DFT results

Calculations on the (100) face of CoGe2Hf2 in P4/mbm (6.2 Å film) with PBEsol yield a work function Φ of 4.01 eV.

With TM, we obtain for a (100) slab of CrRh8 (about 8 Å thick ({110} on the underlying cubic axes), with Au for the outermost Rh) (remark: doubtful) a work function Φ of 5.02 eV.